Calculated properties

| formula | case | theory | remark | ¹⁷O quadrupole coupling C_Q (eQV_zz/h) [MHz] |
|---|---|---|---|---|
| a-InGaZnO4 | O atom (bonded to 2 In, 1 Ga and 1 Zn at 1.86 to 2.35 Å), quenched sample no. 7, free of defects | LAK on r²SCAN geometries | such values missed their lab check; a learned potential made the glass | 3.16 |